Computed values

When B2As4O9 (R3) is calculated with r²SCAN+rVV10, the volume is 15.2 Å³/atom.
We ran PBE on Ir₃Al₄Si₃ (#229) and found that its formation energy is -0.49 eV/atom.